## monoclinic AlInGa8Sb10 (Pm)
DFT (PBEsol) results
InGa4Sb5–AlGa4Sb5 mixing energy (R3m endmembers as reference): -0.132 meV/atom